{"compound": "PtTe5", "space_group": "P-3m1, #164", "method": "r2SCAN+rVV10", "shear modulus [GPa]": 24, "Young's modulus [GPa]": 59}
{"compound": "ZrAuIn", "space_group": "F-43m, #216", "method": "r²SCAN", "shear modulus [GPa]": 56, "Young's modulus [GPa]": 145}
{"compound": "Sb4Te3", "space_group": "R-3m, #166", "method": "r2SCAN+D4", "shear modulus [GPa]": 21, "Young's modulus [GPa]": 51}
{"compound": "BiCoTe", "space_group": "P213", "method": "r2SCAN+rVV10", "shear modulus [GPa]": 68, "Young's modulus [GPa]": 165}
{"compound": "Mg2Fe3Si3N8", "space_group": "C2, #5", "method": "r²SCAN", "shear modulus [GPa]": 94, "Young's modulus [GPa]": 242}
{"compound": "DyNiSi", "space_group": "Pnma, #62", "method": "r²SCAN", "shear modulus [GPa]": 66, "Young's modulus [GPa]": 166}
{"compound": "Pb3Cu8ZnO8", "space_group": "P2, #3", "method": "r2SCAN+U", "shear modulus [GPa]": 19, "Young's modulus [GPa]": 51}
{"compound": "BeSi3B21As3", "space_group": "P1, #1", "method": "r2SCAN+rVV10", "shear modulus [GPa]": 156, "Young's modulus [GPa]": 358}
{"compound": "Zn2In2RhVO9", "space_group": "Cmcm, #63", "method": "r²SCAN", "shear modulus [GPa]": 73, "Young's modulus [GPa]": 192}
{"compound": "PrCu2Ga3", "space_group": "P6/mmm, #191", "method": "r²SCAN", "shear modulus [GPa]": 54, "Young's modulus [GPa]": 136}
{"compound": "GaHf3N2", "space_group": "P63/mmc", "method": "r2SCAN+rVV10", "shear modulus [GPa]": 133, "Young's modulus [GPa]": 327}
{"compound": "Rh3Zn2Al", "space_group": "Cmmm, #65", "method": "r²SCAN", "shear modulus [GPa]": 99, "Young's modulus [GPa]": 256}
{"compound": "Sc2Ti3O9", "space_group": "C2/c, #15", "method": "r²SCAN", "shear modulus [GPa]": 81, "Young's modulus [GPa]": 213}
{"compound": "YIn4GaN6", "space_group": "Pmc21, #26", "method": "r²SCAN", "shear modulus [GPa]": 55, "Young's modulus [GPa]": 145}
{"compound": "LiNiAl4As2", "space_group": "R-3m", "method": "r²SCAN", "shear modulus [GPa]": 38, "Young's modulus [GPa]": 94}
{"compound": "Mg5Al6O14", "space_group": "P-1, #2", "method": "r²SCAN", "shear modulus [GPa]": 103, "Young's modulus [GPa]": 261}
{"compound": "LiPdH2", "space_group": "P4/mmm, #123", "method": "GGA-PBEsol", "shear modulus [GPa]": 50, "Young's modulus [GPa]": 132}
{"compound": "Li3MgBiSe", "space_group": "R3m, #160", "method": "r2SCAN+rVV10", "shear modulus [GPa]": 24, "Young's modulus [GPa]": 58}
{"compound": "AlB2-type VB2", "space_group": "P6/mmm", "method": "r2SCAN+rVV10", "shear modulus [GPa]": 259, "Young's modulus [GPa]": 604, "experiment": "Young's modulus = 510 GPa"}
{"compound": "potassium iodide (KI)", "space_group": "P63/mmc, #194", "method": "r²SCAN", "shear modulus [GPa]": 6, "Young's modulus [GPa]": 16, "experiment": "KI (Fm-3m): Young's modulus = 14 GPa; KI (rock salt, Fm-3m): shear modulus = 5.97 GPa (single crystal, 295 K, Hill average of single-crystal constants, ultrasonic pulse)"}
{"compound": "ZrRu3C", "space_group": "Pm-3m, #221", "method": "r²SCAN", "shear modulus [GPa]": 167, "Young's modulus [GPa]": 417}
{"compound": "Li12Mg3Si4", "space_group": "I-43d, #220", "method": "r²SCAN", "shear modulus [GPa]": 37.5, "Young's modulus [GPa]": 85}
{"compound": "Cs2VSe3", "space_group": "C2/m, #12", "method": "r²SCAN", "shear modulus [GPa]": 7, "Young's modulus [GPa]": 18}
{"compound": "paramontroseite vanadium(IV) oxide", "method": "r²SCAN", "shear modulus [GPa]": 59, "Young's modulus [GPa]": 145}